Crystal & Space group & Case & Theory & Result \\
\hline
Sn$_{4}$IrRuCa$_{2}$ & Amm2 & Hf-on-Ca substitution (HfCa) (next to 3 Ir and 10 Sn), 1 in 8 & LDA & DOS near E$_{F}$ (about ±0.4 eV) 0.470 states/eV per atom \\
Pt2STe3 & - & neutral S vacancy in a sheet, 36-atom cell & PBEsol & workfunction 4.54 eV \\